At the DFT (r2SCAN) level, trigonal TaMoN2 [P-3m1] shows a volume of 10.4 Å³/atom.
According to DFT-PBEsol, a neutral Al vacancy defect (Vac(Al)) (2-fold site) in hexagonal SrNi2Al9 [P6/mmm] (24-atom simulation cell, with respect to the elemental phases) has a formation energy of 1.00 eV.